When Pt4PbGe6P6 (space group R-3) is calculated with GGA-PBEsol, the bulk modulus is 141 GPa.

When Os$_4$ThAs$_{10}$P$_2$ (space group C2/m, no. 12) is calculated with GGA-PBEsol, the calculated band gap is 0.40 eV.

When GaBa$_3$S$_4$Cl (space group Pnma, no. 62) (gap: HSE06, wavelength: 193, period: 100, width: 30, height: 150) is calculated with an index that was given by hand (remark: a lower bound, with an index that was given by hand), the polarization extinction ratio (PER) of the wire grid at 193 nm is 64.4 dB.

We ran r2SCAN+U on Ni$_4$NaK$_5$O$_8$ (space group Amm2, no. 38) and found that its formation enthalpy is -1.32 eV per atom.

We ran r2SCAN+rVV10 on HoLiS$_2$ (space group R-3m, no. 166) and found that its theoretical density is 4.94 g/cm³ and its ΔE vs. competing phases is -63 meV atom⁻¹.

We ran r²SCAN on chalcopyrite-type NaPN$_2$ and found that its bulk modulus is 143 GPa.

When stannite-type SnCdCu$_2$Se$_4$ is calculated with r2SCAN+rVV10, the magnetization M is 0.00 Bohr magnetons per atom.

When AuCa$_4$Te$_3$ (space group Pm-3m, no. 221) is calculated with r²SCAN, the Fermi velocity (RMS average) is 2.80 10⁵ m/s, the a-axis plasma frequency is 1.76 eV, the plasma energy along the b direction is 1.76 eV and the c-axis plasma energy ħω_p is 1.76 eV.

Experimentally, CaGa2P2 (hexagonal, P63/mmc) has a density of 3.853 g/cm³ (single crystal, 200 K, X-ray density). When CaGa2P2 (space group P2/m) is calculated with r²SCAN, the theoretical density is 3.83 g/cm³, the ΔE vs. competing phases is 15 meV atom⁻¹ and the energy of cohesion is 3.71 eV per atom.

We ran r²SCAN on MgSr$_2$TeO$_6$ (space group R-3m, no. 166) and found that its magnetization M is 0.00 Bohr magnetons per atom.

We ran r2SCAN+U on TiCr$_2$O$_7$ (space group C2, no. 5) (remark: the magnetic order is undecided) and found that its magnetization M is 0.20 Bohr magnetons per atom.

We ran HSE06 on ZrPb$_2$O$_4$ (space group Ccce, no. 68) and found that its cell volume per atom is 17.7 Å3/atom.